crystal, symmetry, system, functional, remark, relaxed cleavage energy (sum over both faces) [J/m^2]
copper, Fm-3m, "cleavage through a sheet of Mn on Cu sites in the (111) plane, Mn coverage of the plane 18.09 atoms nm⁻² or 1 per primitive 1×1 cell, no net cell charge, cleavage through a 2.06 Å interlayer gap", r²SCAN+rVV10 on r²SCAN geometries, not checked against measurements, 3.99